Task: estimate the r²SCAN result for a (101)-oriented slab of Pt₄AgCu₅ (about 8 Å thick ({501} on the underlying tetragonal axes), with Ni for the outermost Cu).
Answer: density of states within about 0.2 eV of the Fermi energy 0.715 states/eV per atom, spin polarization near the Fermi level -9.46 % and highest spin moment of any atom 1.049 μB

Q: What does vdW-DF3-opt2 give for the V₂Rh₃(110) surface [No. 71] (8.6 Å film)?
A: The density of states within about 0.2 eV of the Fermi energy is 1.177 states/eV per atom.

Q: What does GGA-PBEsol give for the (010) surface of Pd3Ni2 [C2/c] (13.1 Å film)?
A: The density of states within about 0.2 eV of the Fermi energy is 1.616 states/eV per atom, the spin polarization near the Fermi level is -73.42 % and the highest spin moment of any atom is 0.958 μB.

Q: What does GGA-PBEsol give for a (101̄0)-oriented slab of Mn₃Ga (about 9 Å thick, with Al for the outermost Ga) (remark: doubtful)?
A: The density of states within about 0.2 eV of the Fermi energy is 1.003 states/eV per atom, the spin polarization near the Fermi level is -23.10 % and the highest spin moment of any atom is 2.224 μB.

Task: estimate the r2SCAN+SOC result for the Sc₃Ta₂NbC₆(010) surface [No. 12] (14.3 Å film).
Answer: density of states within about 0.2 eV of the Fermi energy 0.219 states/eV per atom

Task: estimate the r2SCAN+SOC result for the SrPd₂Si₂(100) surface [No. 139] (10.7 Å film).
Answer: density of states within about 0.2 eV of the Fermi energy 0.512 states/eV per atom

Q: What does r2SCAN+SOC give for the (100) surface of TiNb5 [Cmmm] (4.6 Å film)?
A: The density of states within about 0.2 eV of the Fermi energy is 1.383 states/eV per atom.

Task: estimate the TASK result for the Mg₂Y₃Au₃In(010) surface [No. 38] (6.5 Å film).
Answer: density of states within about 0.2 eV of the Fermi energy 0.919 states/eV per atom

Task: estimate the GGA-PBEsol result for HfNiAl [No. 189].
Answer: density of states within about 0.2 eV of the Fermi energy 0.422 states/eV per atom

Task: estimate the BEEF-vdW result for the La₂AuGe(110) surface [No. 123] (5.1 Å film).
Answer: density of states within about 0.2 eV of the Fermi energy 1.127 states/eV per atom

Task: estimate the r2SCAN+rVV10 result for the RuNi₃Al₄(110) surface [No. 123] (8.3 Å film).
Answer: density of states within about 0.2 eV of the Fermi energy 0.453 states/eV per atom

Task: estimate the GGA-PBEsol result for the (101) surface of Mg3IrAu2 [P4/mmm] (15.0 Å film).
Answer: density of states within about 0.2 eV of the Fermi energy 0.411 states/eV per atom

Q: What does GGA-PBEsol give for a (001)-oriented slab of TaPd₂ (about 12 Å thick, with Ag for the outermost Pd)?
A: The density of states within about 0.2 eV of the Fermi energy is 1.073 states/eV per atom.

Task: estimate the HISS+SOC result for the La₂AlSi(010) surface [No. 38] (4.5 Å film) (remark: doubtful).
Answer: density of states within about 0.2 eV of the Fermi energy 0.962 states/eV per atom

Q: What does r2SCAN+SOC give for the Y₆GaAs₂(101̄0) surface [No. 189] (6.8 Å film)?
A: The density of states within about 0.2 eV of the Fermi energy is 1.039 states/eV per atom.

Q: What does r2SCAN+SOC give for SrZnSn2 [P21/m]?
A: The density of states within about 0.2 eV of the Fermi energy is 0.223 states/eV per atom.